DFT-r2SCAN predicts that the (120) face of TiFeSi (space group P-62m, no. 189) has a work function of 3.63 eV.

DFT-r2SCAN predicts that the (111) surface of MnGa2 (space group P-1) has a work function of 4.52 eV.

DFT-r2SCAN gives the (101) face of Ta2Cr2C3 (space group C2/m, no. 12) a work function of 3.76 eV.

DFT-r2SCAN gives the (001) surface of CoZn3 (space group I4/mmm) a work function of 4.08 eV.

DFT-PBEsol predicts that the (110) face of TiBe (space group Pm-3m, no. 221) has a work function of 4.09 eV.

DFT-r2SCAN predicts that the (112) face of ScCu2Si2 (space group I4/mmm, no. 139) has a work function of 4.63 eV.

DFT-r2SCAN gives the (110) face of MnCoAl2 (space group P4/mmm, no. 123) a work function of 4.72 eV.

DFT-r2SCAN gives the (331) face of MgRh2Si (space group Fm-3m, no. 225) a work function of 4.12 eV.